Calculated properties

crystal	symmetry	method	θ_CW [K]
CrVI₄	P1̄, No. 2	r2SCAN+U+rVV10	39
KFeMo₂O₈	P3̄m1, No. 164	r2SCAN+U	-3.1